crystal & symmetry & case & theory & result \\
\hline
beryllium sulfide & No. 164 & - & PET-MAD-S 1.6+D3(BJ) (machine-learned potential) & average lattice thermal conductivity at room temperature 58.30 W/mK; lattice thermal conductivity perpendicular to the c axis at room temperature 86.23 W/mK; lattice thermal conductivity κL along c at room temperature 2.435 W/mK; isotopically pure lattice thermal conductivity κ_pure at room temperature, averaged over x, y and z 59.84 W/mK \\
Li2TlGaTe4 & I-4 & +2% uniaxial strain along [001], other dimensions held & DFT-PBEsol & wavenumber of the lowest-lying optical phonon at the Brillouin zone centre (negative if imaginary) 36.32 cm-1 \\
SrAg3Ga2 & No. 191 & - & DFT (LDA) & near-Fermi-level density of states (DOS, window half-width ≈ 0.4 eV) 0.438 states/eV per atom \\
W3TiC4 & Pmm2 & - & DFT (LDA) & near-Fermi-level density of states (DOS, window half-width ≈ 0.2 eV) 0.576 states/eV per atom \\